DFT-r2SCAN run on CsLiGeF6 in P312, ε_biax = -1.5% in the (0001) plane finished: lowest zone-center optical phonon frequency (negative if imaginary) = 51.17 1/cm
DFT-PBEsol run on CaAu2In2 in I4/mmm finished: lowest zone-center optical phonon frequency (negative if imaginary) = 43.02 1/cm
DFT-HSE06 run on MgZn5CdTe7 in Cm finished: lowest zone-center optical phonon frequency (negative if imaginary) = 29.47 1/cm
PBEsol+D3 run on PNO2F6 in Cmmm, under 1 GPa pressure (remark: doubtful: it relaxed to a cell whose proportions differ from the given one's by over 8%) finished: lowest zone-center optical phonon frequency (negative if imaginary) = -56.31 1/cm
MACE-MPA-0+D3(BJ) (machine-learned potential) run on Bi2OS2 in P4/nmm finished: lowest zone-center optical phonon frequency (negative if imaginary) = 26.38 1/cm
MACE-MPA-0 (machine-learned potential) run on SrAg4Sb2 in R-3m finished: lowest zone-center optical phonon frequency (negative if imaginary) = 40.05 1/cm
DFT-r2SCAN run on LuSeF in P4/nmm finished: lowest zone-center optical phonon frequency (negative if imaginary) = 74.02 1/cm, average ε∞ = 6.224, orientationally averaged refractive index in the long-wavelength limit = 2.495
DFT-PBEsol run on ordered Mg0.5Zn0.5O in P4/nmm finished: lowest zone-center optical phonon frequency (negative if imaginary) = 123.8 1/cm, average κL at 300 K = 13.34 W m⁻¹ K⁻¹, κ_lat ⊥ c at 300 K = 14.85 W m⁻¹ K⁻¹, average κL at 300 K (isotopically pure) = 13.57 W m⁻¹ K⁻¹
DFT-HSE06 run on BiAlF6 in R-3, under 16 GPa pressure finished: lowest zone-center optical phonon frequency (negative if imaginary) = 88.35 1/cm
SevenNet-0 (machine-learned potential) run on Zr2TiCu in P4/mmm (remark: doubtful: it relaxed to a cell whose proportions differ from the given one's by over 8%) finished: lowest zone-center optical phonon frequency (negative if imaginary) = 95.32 1/cm
PET-OMat-S (machine-learned potential) run on ordered In0.25Ga0.25Al0.5P0.5Sb0.5 in P2, ε_biax = +1.2% in the (001) plane finished: lowest zone-center optical phonon frequency (negative if imaginary) = 56.14 1/cm
DFT-r2SCAN run on YScIn2N4 in P4/mmm (remark: doubtful: two programs disagree under PBEsol) finished: lowest zone-center optical phonon frequency (negative if imaginary) = -41.98 1/cm